DFT results

Formula & Symmetry & Case & Method & Average outward displacement of the defect's nearest neighbors [Å] & Maximum host-atom displacement [Å] \\
\hline
CdI2-type SnSe$_{2}$ & - & neutral Sn antisite on the Se site (Sn$_{\mathrm{Se}}$), 27-atom simulation cell & r²SCAN+D3(BJ) & -0.144 & 0.212 \\
Sc2InN3 & C2/m & neutral N vacancy (next to 2 In and 4 Sc), 36-atom cell & GGA-PBEsol & 0.049 & 0.138 \\
Rb2WO4 & P-1 & neutral O vacancy (site 2 of 3), 28-atom cell & GGA-PBEsol & 0.288 & 0.288 \\
HfTiC2 & R-3m & neutral Hf vacancy, 28-atom cell & LDA & 0.067 & 0.069 \\
Cs2SnCl6 & Fm-3m & neutral Sn vacancy, 36-atom cell & LDA & -0.229 & 1.178 \\
half-Heusler FeTaSb & - & neutral Fe vacancy (V$_{\mathrm{Fe}}$), 24-atom simulation cell & r²SCAN & -0.056 & 0.107 \\
ZrSSe & P3m1 & neutral S-on-Se antisite, 27-atom cell & r²SCAN+D3(BJ) & -0.022 & 0.022 \\
Ga3Al2As4Sb & Cm & neutral Al vacancy (next to 4 As), 30-atom cell & GGA-PBE & -0.149 & 0.195 \\
AlGaTi$_{2}$ & No. 47 & neutral Al antisite on the Ti site (Al$_{\mathrm{Ti}}$), 32-atom simulation cell & GGA-PBE & -0.012 & 0.091 \\
α2-GaTi$_{3}$ & - & neutral Ti vacancy (V$_{\mathrm{Ti}}$), 24-atom simulation cell & r²SCAN & -0.037 & 0.172 \\
Li$_{15}$Si$_{4}$ & No. 220 & neutral Si vacancy (V$_{\mathrm{Si}}$), 38-atom simulation cell & GGA-PBEsol & 0.110 & 0.200 \\
beta1-ZnNi & - & neutral Zn vacancy (V$_{\mathrm{Zn}}$), (001)-oriented, in-plane biaxial strain of +3%, supercell size 32 atoms & GGA-PBE & -0.033 & 0.039 \\
RuZrSr$_{2}$O$_{6}$ & No. 87 & neutral O vacancy (V$_{\mathrm{O}}$) (6-fold site), 30-atom simulation cell & r²SCAN & -0.065 & 0.205 \\
tetragonal TiPbO$_{3}$ & No. 99 & neutral O vacancy (V$_{\mathrm{O}}$) (1-fold site), 30-atom simulation cell & GGA-PBE & 0.094 & 0.094 \\
NiPtS$_{2}$ & No. 160 & neutral Pt vacancy (V$_{\mathrm{Pt}}$), 28-atom simulation cell & rev-vdW-DF2 & -0.201 & 1.431 \\
WSSe & P3m1 & neutral W-on-Se antisite (site 2 of 4), 36-atom cell & rev-vdW-DF2 & -0.157 & 0.158 \\
Ti3Ta3C4N2 & P4mm & neutral C vacancy (site 3 of 4), 48-atom cell & GGA-PBE & 0.090 & 0.127 \\
Al2AsSb & P3m1 & neutral As-on-Al antisite (site 6 of 6), 48-atom cell & r²SCAN & 0.132 & 0.238 \\
Mo$_{2}$WVSi$_{8}$ & No. 119 & neutral Si vacancy (Vac$_{\mathrm{Si}}$) (next to 2 Mo, 5 Si, 2 V and 1 W), 24-atom simulation cell & GGA-PBE & -0.015 & 0.101 \\
Ge₄SSeTe₂ & Pm & neutral tellurium-on-selenium antisite, 32-atom supercell & rVV10 & 0.147 & 0.168 \\
AlYO$_{3}$ & No. 74 & neutral O vacancy (V$_{\mathrm{O}}$) (5-fold site), 40-atom simulation cell & r²SCAN & 0.004 & 0.051 \\
GeSi$_{3}$ & No. 31 & neutral Ge vacancy (V$_{\mathrm{Ge}}$), 32-atom simulation cell & GGA-PBEsol & -0.372 & 0.540 \\
GeSi$_{2}$O$_{6}$ & No. 5 & neutral Si antisite on the Ge site (Si$_{\mathrm{Ge}}$), 36-atom simulation cell & GGA-PBEsol & -0.115 & 0.140 \\
PbSi$_{4}$C$_{5}$ & No. 82 & neutral C vacancy (V$_{\mathrm{C}}$) (4-fold site), 30-atom simulation cell & GGA-PBEsol & 0.016 & 0.050 \\
La-123 (Cu$_{3}$LaBa$_{2}$O$_{7}$) & - & neutral O vacancy (V$_{\mathrm{O}}$) (site 2 of 4), 26-atom simulation cell & GGA-PBE & 0.087 & 0.192 \\
BiSeCl & No. 62 & neutral Cl vacancy (V$_{\mathrm{Cl}}$), 24-atom simulation cell & GGA-PBEsol & -0.146 & 0.324 \\
Ge$_{3}$Si & No. 156 & neutral Ge vacancy (V$_{\mathrm{Ge}}$) (site 5 of 6), 32-atom simulation cell & GGA-PBEsol & -0.329 & 0.353 \\
NiAs-type CuSn & No. 194 & neutral Cu vacancy (V$_{\mathrm{Cu}}$), 32-atom simulation cell & r²SCAN & -0.061 & 0.075 \\
corundum-type In$_{2}$S$_{3}$ & - & neutral S vacancy (V$_{\mathrm{S}}$), 30-atom simulation cell & GGA-PBEsol & -0.178 & 0.579 \\
Sn$_{4}$Ni$_{7}$ & No. 187 & neutral Sn vacancy (V$_{\mathrm{Sn}}$) (8-fold site), 33-atom simulation cell & GGA-PBE & 0.093 & 0.132 \\
Ba4Nb2O9 & P63/m & neutral Ba vacancy (site 3 of 3), 30-atom cell & GGA-PBEsol & -0.066 & 1.247 \\
Zn$_{2}$MgO$_{3}$ & No. 8 & neutral Mg antisite on the Zn site (Mg$_{\mathrm{Zn}}$) (site 3 of 4), 36-atom simulation cell & GGA-PBE & -0.021 & 0.036 \\